Computed values

Formula & Space group & Case & Theory & Result \\
\hline
tetragonal Y5Sc4Ir4 & I4/m, No. 87 & - & DFT-r2SCAN & principal component of the electric field gradient at the iridium site -21.8 ×10²¹ V/m²; η_Q(Ir) 0.75 \\
Sn(110) on top of LaYO3(001) & - & - & r2SCAN+rVV10 & interface dipole Δ 1.28 eV \\
ZrSi2(010) on top of In2S3(001) & - & - & r2SCAN+rVV10 & interface dipole Δ -0.72 eV \\
low-temperature libethenite (Cu2(PO4)(OH)) & - & T = 300 K & DFT-r2SCAN & phonon frequency below which 50% of the heat is carried 58 1/cm; phonon frequency below which 90% of the heat is carried 290 1/cm \\
ZnNiAu2O6 & C2/c & 197Au Mössbauer spectrum & DFT-r2SCAN & ΔE_Q(Au) 0.77 mm/s; principal component of the electric field gradient at the gold site 6.92 ×10²¹ V/m²; η_Q(Au) 0.53 \\
2H-WS2 & P63/mmc & interstitial K, in the growth that favours it most & r2SCAN+rVV10 with HSE06 band edges & formation energy at the VBM for charge state +1 1.72 eV; formation energy at the VBM for charge state 0 3.22 eV \\
Tb in contact with GaN(000-1) & - & - & DFT-r2SCAN & interfacial energy -2.38 J/m2 \\
monoclinic Mg8IrGe2 & C2/m, No. 12 & 193Ir Mössbauer parameters & DFT-r2SCAN & ΔE_Q(Ir) 2.32 mm/s; principal component of the electric field gradient at the iridium site 14.0 ×10²¹ V/m²; η_Q(Ir) 0.69 \\